Computed values

Calculations on ordered Sn0.5Ge0.25Si0.25 (P3m1) with r2SCAN yield a length of lattice vector a of 4.274 Å and a c of 14.16 Å.
Calculations on a sulfur-for-nitrogen substitution (S_N) (next to 3 Mo and 3 Ti) in TiMo3N4 (P-6m2) (6.25% S) with r2SCAN yield a length of lattice vector a of 2.881 Å, a c of 11.42 Å, an average bond length at the dopant site (6 nearest neighbors) of 2.327 Å and a relative change in mean atomic volume of 3.198 %.
Calculations on Al3As2Sb (I-4m2) with PBEsol yield a length of lattice vector a of 4.135 Å and a c of 17.50 Å.
With r2SCAN, we obtain for a tin-for-bismuth substitution (Sn_Bi) in In2GaP2Bi (P3m1) (1 in 4) a length of lattice vector a of 4.236 Å, a c of 10.55 Å, an average bond length at the dopant site (4 nearest neighbors) of 2.650 Å and a relative change in mean atomic volume of -0.835 %.
With PBEsol, we obtain for As substituting for P (site 3 of 5) in GaAl4P5 (Cm) (1 in 15) a length of lattice vector a of 6.711 Å, a unit-cell edge length b of 3.875 Å, a c of 15.96 Å, an average bond length at the dopant site (4 nearest neighbors) of 2.432 Å and a relative change in mean atomic volume of 0.760 %.
Calculations on PbSn3O4 (Pmm2) with PBE+D3(BJ) yield a length of lattice vector a of 3.892 Å, a unit-cell edge length b of 7.739 Å, a c of 4.817 Å, a density of 7.179 g cm⁻³, a mean NN distance of 2.237 Å and an average layer spacing d_avg of 4.817 Å.
With PBEsol, we obtain for a magnesium-for-titanium substitution (Mg_Ti) in D019 trititanium aluminide (under -2.25% of biaxial strain in the (0001) plane, 1 in 18) a length of lattice vector a of 5.555 Å, a c of 4.684 Å, an average bond length at the dopant site (12 nearest neighbors) of 2.839 Å and a relative change in mean atomic volume of 0.503 %.
With PBEsol, we obtain for an antimony-for-phosphorus substitution (Sb_P) (site 2 of 2) in dimanganese phosphide (P-62m) (1 in 9) a length of lattice vector a of 6.023 Å, a c of 3.328 Å, an average bond length at the dopant site (9 nearest neighbors) of 2.490 Å and a relative change in mean atomic volume of 4.343 %.
Calculations on In2Ga3AlAs6 (Cm) with PBEsol yield a length of lattice vector a of 15.24 Å, a unit-cell edge length b of 4.091 Å, a c of 9.785 Å, a density of 5.182 g cm⁻³, a mean NN distance of 2.479 Å and a conventional unit cell angle β of 105.9 deg.
With r2SCAN, we obtain for lithium nitrate (R-3c) a length of lattice vector a of 4.677 Å and a c of 14.96 Å. In experiments on it, a = 4.68, c = 15.23 Å (G0_1 type).
With PBEsol, we obtain for a boron-for-nitrogen substitution (B_N) (next to 6 Nb) in ordered Ta0.25Nb0.75N (P-6m2) (1 in 16) a length of lattice vector a of 2.944 Å, a c of 11.44 Å, an average bond length at the dopant site (6 nearest neighbors) of 2.230 Å and a relative change in mean atomic volume of 0.814 %.
With PBE, we obtain for a fluorine-for-oxygen substitution (F_O) (site 5 of 5) in Ba2TiSnO6 (Pmm2) (1 in 24) a length of lattice vector a of 4.115 Å, a unit-cell edge length b of 8.167 Å, a c of 4.177 Å, an avg. dopant–NN distance of 2.253 Å and a relative change in mean atomic volume of 0.702 %.
With PBE, we obtain for Cd substituting for Pd in PdAu (P4/nmm) (1 in 16) a length of lattice vector a of 2.868 Å, a c of 8.130 Å, an average bond length at the dopant site (12 nearest neighbors) of 2.866 Å and a relative change in mean atomic volume of 0.775 %.
With LDA, we obtain for PbSnSb2 (P-6m2) a length of lattice vector a of 5.148 Å, a c of 6.076 Å, a density of 6.782 g cm⁻³, a mean NN distance of 2.972 Å and a minimum interatomic distance of 2.972 Å.
With PBEsol, we obtain for InGaAlSb3 (Imm2) (under +2% of biaxial strain in the (100) plane ({100} on the underlying tetragonal axes)) a length of lattice vector a of 4.378 Å, a unit-cell edge length b of 4.525 Å and a c of 19.16 Å.
Calculations on a germanium-for-arsenic substitution (Ge_As) in ordered Fe2As0.5P0.5 (P4mm) (1 in 4) with PBE (remark: not the ground state) yield a length of lattice vector a of 3.531 Å, a c of 5.812 Å, an average bond length at the dopant site (9 nearest neighbors) of 2.457 Å and a relative change in mean atomic volume of -1.040 %.